Computed values

Formula  Space group  Theory  Nearest neighbours (H–O) [Å]  Nearest neighbours (H–C) [Å]  Nearest neighbours (P–O) [Å]  Nearest neighbours (Ge–Cl) [Å]
C6H17Cl3GeO2P2  P-1  r²SCAN+rVV10  1.05  1.09  1.51  2.32